Simulation summary

According to RPBE//r2SCAN+rVV10, the reaction Hf(THF)* + THF(g) → Hf(THF)2* at a top Hf atom (originally bonded to 4 O and 3 Cl) on chlorinated m-HfO$_2$($\bar{1}$11) with 9.2 Cl/nm² (cell area 1.31 nm²) (remark: not checked against measurements; a state may be metastable; crowded by its periodic images; includes the strain of a crowded layer; may include a rearrangement of the surface) has a reaction energy of ligand uptake of 0.02 eV.
According to HSE06-D3(BJ)//r2SCAN+rVV10, the reaction Hf* + F* + Zn(C2H5)2(g) → Hf(C2H5)* + ZnF(C2H5)(g) at a top Hf atom (originally bonded to 6 F) on HfF4(100) (1.52 nm² cell) (remark: not checked against measurements) has a reaction energy of ligand uptake of 0.87 eV.
At the rev-vdW-DF2//r2SCAN+rVV10 level, the reaction Al(NMe2)2* + F* + Ga(NMe2)3(g) → Al(NMe2)3* + GaF(NMe2)2(g) at a top Al atom (originally bonded to 4 F and 2 O) on amorphous AlOF (a-AlOF) (for a reconstructed variant of the surface, lateral cell area 1.39 nm²) (remark: not checked against measurements; a state may be metastable; one site of one small amorphous model) shows a reaction energy of ligand uptake of 2.39 eV.
According to ωB97M-V//r2SCAN+rVV10, the reaction Hf(acac)3* + F* + Hacac(g) → Hf(acac)4* + HF(g) at a top Hf atom (originally bonded to already come out onto the surface, 6.3 Å from its site, and has 6 F) on fluorinated monoclinic HfO2(-111), with 18.3 F per nm² (in a rebuilt form of the surface, 1.31 nm² cell) (remark: not checked against measurements; a state may be metastable; crowded by its periodic images; the surface has many rebuilt forms, and lower ones may exist; the surface is metastable, as it has a lower form) has a reaction energy of ligand uptake of 0.48 eV.
According to HSE06-D3(BJ)//r2SCAN+rVV10, the reaction AlI2* + F* + HI(g) → AlI3* + HF(g) at the added Al atom (originally bonded to 5 F) on α-AlF$_3$ (01$\bar{1}$2) surface with one additional AlF$_3$ unit on it (cell area 1.92 nm²) (remark: not checked against measurements; a state may be metastable) has a reaction energy of ligand uptake of 0.31 eV.
At the ωB97M-V//r2SCAN+rVV10 level, the reaction GaCl2* + F* + HCl(g) → GaCl3* + HF(g) at a top Ga atom (originally bonded to 5 F) on (01$\bar{1}$2) GaF$_3$ at the fivefold site (cell area 2.01 nm²) (remark: not checked against measurements; a state may be metastable) shows a reaction energy of ligand uptake of 0.68 eV.
At the RPBE//r2SCAN+rVV10 level, the reaction RhCl2(PMe3)* + PMe3(g) → RhCl2(PMe3)2* at the added Rh atom (originally bonded to 3 Rh) on Rh(111) + adatom (cell area 1.55 nm²) (remark: not checked against measurements; a state may be metastable; its electronic state is in doubt; r2SCAN+rVV10's magnetism here may be an artefact) shows a reaction energy of ligand uptake of -0.53 eV.
According to HSE06-D3(BJ)//r2SCAN+rVV10, the reaction Sn* + F* + Al(CH3)3(g) → Sn(CH3)* + AlF(CH3)2(g) at a top Sn atom (originally bonded to 6 F) on SnF$_4$ surface with (001) orientation (cell area 1.65 nm²) (remark: not checked against measurements) has a reaction energy of ligand uptake of -2.07 eV.